Computed values

r2SCAN run on InRh4MgSc2 (space group No. 123) finished: median phonon energy weighted by contribution to the resistivity at 77 K = 15 meV
r²SCAN and r²SCAN+rVV10 run on Ag5YTe4 (space group No. 71) (remark: has imaginary modes) finished: optical permittivity ε_opt = 11.6, refr. index = 3.40, linear birefringence = 0.510, sub-bandgap reflectance = 0.298, α_el = 50.8 Å³ per formula unit, frequency of the highest polar LO mode = 163 cm-1
r2SCAN run on SnBeN2 (space group No. 33) finished: optical permittivity ε_opt = 6.05, lattice contribution to the permittivity ε_latt = 5.49, refr. index = 2.46, linear birefringence = 0.069, sub-bandgap reflectance = 0.178, α_el = 6.55 Å³ per formula unit
r2SCAN run on BaNpO4(OH)·H2O (space group No. 2) finished: E above hull = 30 meV atom⁻¹, atomization energy per atom = 4.96 eV per atom, ρ = 5.45 g cm⁻³, heat of formation with spin-orbit effects included = -2.217 eV per atom